Calculated properties

Ba8Bi4H2O (No. 139) was studied in r2SCAN+rVV10, where its Vzz at the O nucleus equals 5.75 ×10²¹ V/m², its ηQ(O) equals 0.00, its size of the O NMR quadrupolar coupling CQ equals 3.56 MHz, its O NQR frequency ν_NQR (highest line) equals 1.07 MHz, its Vzz at the H nucleus equals -0.046 ×10²¹ V/m² and its ηQ(H) equals 0.00.